According to r2SCAN+rVV10 shifted to the HSE06 gap, monoclinic Na$_2$CdIrCl$_8$ (P2/m) has a refractive index n (λ → ∞) of 2.06, an electronic part of the relative permittivity (ε$_{el}$) of 4.26, a n(589 nm) of 1.78, an optical anisotropy Δn in the long-wavelength limit of 0.191, a birefringence value (Δn) at λ = 589 nm of 0.555 and a direct absorption onset at α = 1 μm⁻¹ of 1.36 eV.

According to r2SCAN+rVV10, monoclinic Sb$_4$O$_6$I (C2/m) has a density of states at the Fermi level with spin-orbit coupling of 0.24 per eV per atom.